First-principles data

bare C54-TiSi2(001), surface Ti atom (bonded to 8 Si, and to Cl and Mo of the adsorbate; 0.1 Å above the adsorbate-free surface's top heavy atom) beside reacted MoOCl4 (split into Cl2Mo (on Si and Ti), O (on Si and Ti) and 2 × Cl (on Ti)), coverage 0.64 per nm²; PBEsol ΔSCF on r2SCAN+rVV10 geometries (remark: its lab check passed, but had no case like this; the thin slab distorts; the surface is metastable, as it has a lower form; other products may be lower); Ti 2p3/2 relative binding energy (substrate line set to zero): 0.63 eV